Computed values

* Si DB with three O nearest neighbours near the Si(110)/SiO2 interface (model #2), 3.5 Å into the amorphous SiO2 from interface 1, Fermi level at the VBM of Si, against H2 molecules: r²SCAN (remark: one site in one model; not converged with the cell's size; not checked against measurements) formation energy in charge state +1, referenced to the H-passivated site 1.39 eV